AbC CaB-derived ZrSSe/ZrSe2 bilayer with the upper ZrSSe layer translated by 7/12 of the long diagonal, S-Zr-Se from the bottom, bottom-up stacking notation with anions in capitals, lattice-matched by strain, the AbC AbC registry lies at 1/3 by r2SCAN+rVV10 (remark: not checked against measurements) → E_rel (reference: AbC AbC stacking) 27.32 meV per unit cell, vertical separation between the closest atomic planes of neighboring layers 3.212 Å, potential step (top vacuum minus bottom vacuum) -107.1 mV
PtSSe-on-HfS2 bilayer, AbC BcA stacked, with the PtSSe layer ordered Se-Pt-S upward, site order bottom to top, uppercase = anion, coherently strained layers by LDA (remark: not checked against measurements) → E_rel (reference: AbC AbC stacking) 26.05 meV per unit cell, vertical separation between the closest atomic planes of neighboring layers 2.972 Å, potential step (top vacuum minus bottom vacuum) -600.9 mV, rigid-layer shear mode frequency 12.2 cm^-1, rigid-layer LBM frequency 29.7 cm^-1
CdCl2-on-ZrSe2 parallel bilayer in the intermediate stacking midway between AbC AbC and AbC BcA, site order bottom to top, uppercase = anion, coherently strained layers by LDA (remark: not checked against measurements) → E_rel (reference: AbC AbC stacking) 19.50 meV per unit cell, vertical separation between the closest atomic planes of neighboring layers 3.049 Å, potential step (top vacuum minus bottom vacuum) 80.3 mV
PtSSe/ZrS2 heterobilayer (PtSSe on top, ordered S-Pt-Se from the bottom) at the midpoint between the AbC AbC and AbC BcA stackings, site order bottom to top, uppercase = anion, coherently strained layers by r2SCAN+rVV10 (remark: not checked against measurements) → E_rel (reference: AbC AbC stacking) 30.35 meV per unit cell, vertical separation between the closest atomic planes of neighboring layers 3.088 Å, potential step (top vacuum minus bottom vacuum) 709.9 mV